Computed values

[r²SCAN] LaZn3As3 in R-3: ⟨V_Bader⟩(La) = 22.2 Å³, ⟨V_Bader⟩(Zn) = 15.3 Å³, ⟨V_Bader⟩(As) = 30.1 Å³
[r²SCAN] LaYIr₄ in F-43m, cubic: ⟨V_Bader⟩(La) = 18.6 Å³, ⟨V_Bader⟩(Y) = 14.1 Å³, ⟨V_Bader⟩(Ir) = 19.6 Å³
[r²SCAN] CuScSnSe₃ in P2₁/m, monoclinic: ⟨V_Bader⟩(Cu) = 13.0 Å³, ⟨V_Bader⟩(Sc) = 10.9 Å³, ⟨V_Bader⟩(Sn) = 23.0 Å³, ⟨V_Bader⟩(Se) = 29.8 Å³
[r²SCAN] BaPdCuSi₂ in I-4m2, tetragonal: ⟨V_Bader⟩(Ba) = 23.4 Å³, ⟨V_Bader⟩(Pd) = 20.5 Å³, ⟨V_Bader⟩(Cu) = 15.3 Å³, ⟨V_Bader⟩(Si) = 19.2 Å³
[r2SCAN+rVV10] BaPbCdBr₆ in P-31c, trigonal: ⟨V_Bader⟩(Ba) = 29.1 Å³, ⟨V_Bader⟩(Pb) = 25.3 Å³, ⟨V_Bader⟩(Cd) = 17.0 Å³, ⟨V_Bader⟩(Br) = 41.3 Å³
[r²SCAN] CsHg₃F₉ in P6/mmm, hexagonal: ⟨V_Bader⟩(Cs) = 41.8 Å³, ⟨V_Bader⟩(Hg) = 16.6 Å³, ⟨V_Bader⟩(F) = 16.7 Å³
[r2SCAN+U] TlVW₂O₈ in P-3m1, trigonal: ⟨V_Bader⟩(Tl) = 28.4 Å³, ⟨V_Bader⟩(V) = 7.8 Å³, ⟨V_Bader⟩(W) = 12.0 Å³, ⟨V_Bader⟩(O) = 17.6 Å³
[r²SCAN] Cu3Au-type La₃In: ⟨V_Bader⟩(La) = 30.0 Å³, ⟨V_Bader⟩(In) = 41.0 Å³